Σ77 (645)[11-2] symmetric tilt grain boundary in diamond-cubic Si by r²SCAN (remark: from thin grains and few k-points, so it can be tenths of an eV off; may depend on the cell's size) → energy of the highest occupied state relative to the bulk valence-band top 0.00 eV, lowest empty level relative to the bulk CBM 0.02 eV
unsupported (101) slab of rutile TiO$_{2}$ (space group P42/mnm) containing 7 cation layers, clean surface by PBEsol on r²SCAN+rVV10 geometries (remark: not checked against measurements) → surface energy per unit area (mean of both faces) 1.15 J m⁻², abs(E$_{vac}$(top face) − E$_{vac}$(bottom face)) 0.01 eV
α-Al2O3 (R-3c), P on Al's site, charge -3, spin 1/2, about C1 symmetry, nucleus: P with 2 O at 1.87 to 1.94 Å, part of the defect and with the most spin by PBEsol on HSE06 geometries (remark: this charge is never the stable one; the isotropic part lacks core polarization; in a test radical the isotropic part was over 25% off the all-electron value) → A$_{iso}$(³¹P) 95.0 MHz, ³¹P anisotropic hyperfine coupling constant b (A∥ = a + 2b) 243 MHz
CHCHCHCHCHC adsorbed on the Ni(111) surface by rev-vdW-DF2 → smallest bond length between C of the adsorbate and Ni of the surface 1.83 Å, longest C-C bond length in the adsorbate 1.46 Å
amorphous InGaZnO4 (cooled at 3 K/ps), O atom (bonded to 2 In and 2 Zn; 3.82 Å from the defect) at interstitial H (charge +1; as a hydroxyl; nearest metals Zn at 2.3 Å, Ga at 2.4 Å, Zn at 2.4 Å, In at 2.6 Å and Zn at 2.7 Å) by r²SCAN (remark: not checked against measurements; a learned potential made the glass; without the cell's charged background, about 0.2 eV higher per unit of positive charge; with the core hole its sign may differ) → initial-state O 1s core-level shift (CLS) from the mean O binding energy in the defect-free film -0.36 eV, O 1s BE shift (initial state only, same atom, defective minus pristine) 0.04 eV
Hf-N bond breaking by aqueous HF etchant on surface-oxidized Hf nitride (surface cluster model Hf(OH)$_{3}$-NH$_{2}$), 1 M etchant, 3 more waters treated explicitly, bond from the metal to the incoming group forms first by LC-ωPBE-D3(BJ)/SMD//B3LYP-D4 (remark: this method missed its lab check; includes the metal's uptake of water; the metal may hold too few waters) → G$_{rel}$ of the reactant complex (RC) at 25 °C, with the infinitely separated reactants set to zero -138.0 kJ/mol, free energy of the Hf–F bond-forming transition state TS1 relative to the isolated reactants at 25 °C -94.7 kJ/mol, ΔG of the intermediate vs. separated reactants (bond intact, new ligand other than H2O on the metal, 25 °C) -175.6 kJ/mol, G(TS2) − G(separated reactants) for the Hf–N bond-breaking step at 25 °C -114.8 kJ/mol, relative free energy of the product complex (PC) at 25 °C, with the sum of the isolated reactants set to zero -167.2 kJ/mol
zinc blende Al$_{0.67}$Sc$_{0.33}$N doped with 2.08% Lu on the cation sites, zero stress, one Al$_{31}$Sc$_{16}$LuN$_{48}$ special quasirandom structure (SQS) by HSE06 on r²SCAN+rVV10 geometries (remark: not checked against measurements) → valence-band maximum relative to that of the wurtzite phase, aligned at the anions -0.13 eV, shift of the conduction band minimum from its wurtzite-phase value, referenced to the anions -0.75 eV
SiH$_{4}$ on α-cristobalite SiO$_{2}$(101) with 4.9 NH$_{2}$/nm², 0.61 intact molecules per nm² by RPBE-D3//r²SCAN+rVV10 (remark: not checked against measurements; the surface is metastable, as it has a lower form) → E$_{ads}$ (negative for stable adsorption) -0.22 eV
zinc-blende GaSb (F-43m), interstitial C by DD-RSH-CAM (remark: a lower state may be missing; this method missed its lab check) → minimum stable charge state -1 e
gas-phase dissociation Mo(NtBu)2Cl2 → Mo(NtBu)2Cl + Cl by PBE0-D3(BJ)//ωB97X-D3(BJ) (remark: not checked against measurements) → bond dissociation energy (BDE) at 0 K 4.21 eV
alpha-CTa$_{2}$, r2SCAN-optimized geometry by PBEsol → specific Sharvin conductance, (0001) plane 0.347 ×10¹⁵ S/m², specific Sharvin conductance, (10$\bar{1}$0) plane 0.314 ×10¹⁵ S/m², specific Sharvin conductance, (11$\bar{2}$0) plane 0.311 ×10¹⁵ S/m², specific Sharvin conductance, (10$\bar{1}$1) plane 0.330 ×10¹⁵ S/m²
tetragonal P42/nmc ZrO$_{2}$ with Ti substituting 12.5% of the cations, epitaxially strained to the (001) plane of the polar phase at -2% biaxial strain, in its own lowest-energy orientation, single Zr$_{28}$Ti$_{4}$O$_{64}$ SQS by LDA (remark: not checked against measurements) → pseudocubic lattice parameter, shortest axis 4.872 Å, intermediate pseudocubic lattice constant 5.062 Å, longest pseudocubic lattice constant 5.082 Å
gaseous SnF4(CO)⁺, doublet, in loosely held pieces, cation of: carbonyltetrafluorotin by ωB97X-D3(BJ) (remark: DFT may falsely share the charge between the ion's pieces) → zero-point vibrational energy 0.400 eV, maximum harmonic wavenumber ν̃_max 2187 cm-1
hexagonal CSi (No. 186), C primary knock-on atom (PKA), polytype 4H, site: one of the inequivalent positions, coordination: 4 Si, cell: 192 atoms at 0 K, recoil direction: [0.59 -1 0.41 -0.04], angle to bonded-neighbor direction: 34°, impact parameter: 0.4 Å to C lying 3.0 Å ahead, recoil energy: 29.7 eV, one run by r²SCAN molecular dynamics → kinetic energy of the primary knock-on atom at 2.58 fs 25.23 eV, kinetic energy of the primary knock-on atom at 3.63 fs 21.04 eV, kinetic energy of the primary knock-on atom at 4.73 fs 17.14 eV, kinetic energy of the primary knock-on atom at 7.24 fs 15.94 eV, kinetic energy of the primary knock-on atom at 10.75 fs 13.59 eV, kinetic energy of the primary knock-on atom at 16.13 fs 6.83 eV
amorphous In-Ga-Zn oxide (In:Ga:Zn = 1:3:2), Ga atom (bonded to 4 O; 2.97 Å from the defect) at interstitial H (charge -1; as H on metal; nearest metals Ga at 1.6 Å, Zn at 2.0 Å, Ga at 2.6 Å, Ga at 2.9 Å and Ga at 3.0 Å) by HSE06 on r²SCAN geometries (remark: such values missed their lab check; a learned potential made the glass; usually not the lowest form at this charge) → C_Q(⁷¹Ga) -22.6 MHz
free-standing (110) film of 8 cation layers cut from zinc blende (F-43m) ZnO, indices in the a, b, c = 4.5, 4.5, 4.5 Å setting, adsorbate-free by one-shot HSE06 on r²SCAN+rVV10 orbitals and geometries (remark: not checked against measurements; the k-mesh can miss a band edge) → ionisation energy I (mean of top and bottom faces) 7.20 eV, EA (average of both surfaces) 4.50 eV, calculated band gap (counting any surface states) 2.69 eV
orthorhombic O$_{2}$Zr (No. 29), Cl interstitial, using elemental reference phases for the atomic chemical potentials by rev-vdW-DF2 with HSE06 band edges (remark: a lower state may be missing; the guest may have taken a host atom's site; not checked against measurements) → E$_{form}$ (E$_{F}$ at midgap) 3.10 eV, most stable charge state with the Fermi level at midgap -1 e
two-atom system of uncharged Kr and Pt in free space, lowest state found, E$_{int}$/V$_{nn}$, with V$_{nn}$ the nuclear repulsion energy by scalar-relativistic r²SCAN (remark: not checked against measurements) → interatomic screening function at 0.8 Å separation 0.0120, interatomic screening function at 0.9 Å separation 0.00828, interatomic screening function at 1 Å separation 0.00568
free-standing (100) film of 6 cation layers cut from body-centred tetragonal (P42/mnm) GaN, hkl for a 5.5 × 5.5 × 3.2 Å cell, 2×1 in-plane cell, +2 HF per face per 35 Å² by r²SCAN on r²SCAN+rVV10 geometries (remark: not checked against measurements) → surface energy per unit area (mean of both faces, relative to the crystal and free HF at 0 K) -0.76 J m⁻², energy above the bulk hexagonal wurtzite phase (P63mc) plus free HF at 0 K -24.1 meV per cation, energy of the crystal that it was cut from relative to the bulk wurtzite (P63mc) phase 112.8 meV per cation, [E(slab + n HF) − E(bare slab) − n E(HF)]/n -2.231 eV
an isolated pair of neutral Li and Os atoms, lowest electronic state found, relative to the separate atoms by scalar-relativistic r²SCAN (remark: not checked against measurements; lacks spin-orbit coupling, which matters here) → interaction energy ΔE$_{int}$ at 1.3 Å 6.908 eV, interaction energy ΔE$_{int}$ at 1.4 Å 4.176 eV, interaction energy ΔE$_{int}$ at 1.5 Å 2.322 eV, interaction energy ΔE$_{int}$ at 1.6 Å 0.989 eV, interaction energy ΔE$_{int}$ at 1.8 Å -0.725 eV, interaction energy ΔE$_{int}$ at 2 Å -1.589 eV
reaction Ni(tmeda)Cl2(g) + 5/2 SiH4(g) → NiSi2(s) + tmeda(g) + 1/2 SiCl4(g) + 5 H2(g), tmeda: tetramethylethylenediamine by ωB97M(2) with measured sublimation enthalpies and rev-vdW-DF2's formation energy of the solid (remark: the same calculation in ωB97M-V missed its lab check) → reaction enthalpy at 298 K -1.53 eV
monoclinic (P21/c) ZrO2 with uncompensated vacancies on 1.56% of the O sites, clamped to the polar phase's (001) plane at +2% biaxial strain, in its own lowest orientation, Zr32O63 cell by r²SCAN (remark: not checked against measurements) → calculated band gap (counting any defect levels) 1.60 eV
Si dangling bond (backed by two Si and one O) near the interface of SiO2 on Si(001) under 1.5% biaxial tension, located in Si, interface 2 at a distance of 0.8 Å by TASK (remark: one site in one model; shallow levels aren't counted) → thermodynamically stable charge state with the Fermi level at the Si valence band maximum 1 e, most stable charge state for a Fermi level at the Si conduction-band edge 0.00 e
Sn in place of Ga with additional F near the interface of amorphous SiO$_{2}$ atop amorphous InGaZnO$_{4}$ in model 2, 2.5 Å from interface 1 on the amorphous InGaZnO$_{4}$ side by HSE06 (remark: one site in one model; includes a wider rearrangement of the stack; not checked against measurements) → ΔE$_{pass}$ relative to F$_{2}$ molecules, E$_{F}$ at mid-gap of a-InGaZnO$_{4}$ (negative = exothermic) -1.56 eV, defect passivation energy using HF precursor, 1/2 H$_{2}$ released, mid-gap Fermi level of amorphous InGaZnO$_{4}$ (negative = energy released) 1.34 eV
an antiparallel bilayer of H-MoTe2 sliding from AbA BaB to AbA CbC stacking, sites lettered from the bottom, anions in capitals by LDA (remark: not checked against measurements) → cell parameter a (kept at the isolated-layer value) 3.465 Å, sliding barrier E$_{b}$ from the AbA BaB state 63.35 meV per unit cell, sliding barrier per area (initial stacking AbA BaB) 6.094 meV/Å^2, sliding barrier height (initial stacking AbA CbC) 1.66 meV per unit cell, maximum shear stress along the interlayer sliding path out of AbA BaB 1105 MPa
cubic Rh (No. 225), H interstitial migration, H$_{2}$ pressure of 1 bar, dilute-solution approximation, neglecting tunneling and compound formation by r²SCAN+rVV10 + harmonic transition-state theory on rescaled r²SCAN geometries and vibrations (remark: the same calculation in r2SCAN missed its lab check on activation energies) → log10 permeability in atoms/(m·s) at 100 °C 10.3, log10 permeability in atoms/(m·s) at 400 °C 14.3, log10 permeability in atoms/(m·s) at 800 °C 16.2
clean β-Ga$_{2}$O$_{3}$(010) surface, surface Ga atom (bonded to 3 O, and to O of the adsorbate; 0.1 Å below the adsorbate-free surface's top heavy atom) beside the adsorbed product of the step MoO2Cl2 → MoO2Cl* + Cl*, adsorbed at a surface density of 0.73 × 10¹⁴ per cm² by HSE06 ΔSCF on r²SCAN+rVV10 geometries (remark: its lab check passed, but had no case like this; the surface is metastable, as it has a lower form; its calibration, in a metal, may not carry over; the product may have lower forms) → Ga 2p3/2 core-level binding energy (CLBE, from the surface's pre-adsorption vacuum level, aligned to one measured peak) 1123.05 eV
reaction Ru(dmbd)(CO)3(g) + 15 H2O(g) → Ru(s) + 9 CO2(g) + 20 H2(g), dmbd: 2,3-dimethylbutadiene by ωB97M(2) with measured sublimation enthalpies (remark: the same calculation in ωB97M-V missed its lab check) → reaction enthalpy at 298 K 6.03 eV
reactant complex of the gas-phase oxygen transfer CuCl + N2O → CuOCl + N2, in the singlet electronic state by PW6B95-D3(BJ)//ωB97X-D3(BJ) (remark: not checked against measurements) → ΔH(298 K) relative to separated reactants -91.0 kJ/mol
H-covered AlN(10$\bar{1}$0) at a coverage of 8.6 H atoms/nm², starting from the clean surface, surface unit cell of 0.93 nm² by r²SCAN+rVV10 → change in the vacuum level from the unmodified surface, with potentials aligned deep in the slab 0.80 eV
Al in place of Hf at the 180° domain wall on (100) in polar orthorhombic (Pca21) HfO2, with the tetragonal pattern kept and the polar layers in register, charge -1, defect at (0.5, 0, 0.5) of the non-polar parent's cell, one defect per 51 Å² of wall, wall moving with oxygen staying in its cation tetrahedron by HSE06 on r²SCAN+rVV10 geometries (remark: not checked against measurements; depends on the cell's width) → domain-wall propagation barrier in the absence of the defect, at equal wall area 0.337 eV
cubic Cu (No. 225), under equibiaxial tensile strain in the (100) plane, relaxed along the normal by r²SCAN → ε$_{zz}$ at ε$_{xx}$ = ε$_{yy}$ = 0.8% -1.1 %, ε$_{zz}$ at ε$_{xx}$ = ε$_{yy}$ = 2% -3.0 %, ε$_{zz}$ at ε$_{xx}$ = ε$_{yy}$ = 4% -6.1 %, ε$_{zz}$ at ε$_{xx}$ = ε$_{yy}$ = 5% -7.7 %, ε$_{zz}$ at ε$_{xx}$ = ε$_{yy}$ = 6% -9.4 %, ε$_{zz}$ at ε$_{xx}$ = ε$_{yy}$ = 8% -13.0 %